Compound, Case, Method, Remark, Length of the newly formed Si–F bond in the product [angstrom]
H-terminated 4H-SiC(0001) (one H per surface Si atom), "etch step (*C)3Si• + SF4(g) → (*C)3SiF + SF3(g) (the dangling bond taking F from SF4), 0.98 nm² surface cell", r²SCAN+rVV10, a structure isn't fully relaxed; on the hexagonally stacked one of this polytype's two terraces, 1.61
"amorphous Si₂N₂O with 1.7 × 10¹⁴ NH₂/cm², 3.4 × 10¹⁴ OH/cm² and 3.4 × 10¹⁴ NH/cm²", "etch step (*NH)2(*O)Si(OH) + HF(g) + H2O(g) → (*NH)2(*O)SiF + H2O(g) + H2O(g) (HF replacing OH, with H2O as the proton's relay), site: Si, initial bonds: O 1.62 Å, O 1.66 Å, N 1.70 Å, N 1.73 Å, bond broken: 1.62 Å, cell area: 1.18 nm²", r²SCAN+rVV10, "its edge-sharing tetrahedra may be unusually reactive; one patch of a glass that a learned potential made; one site of one small amorphous model; the surface is metastable, as it has a lower form", 1.59